Calculated properties

At the LDA level, NaLaPb2 in P4/mmm, tetragonal shows an E_form of -0.47 eV per atom.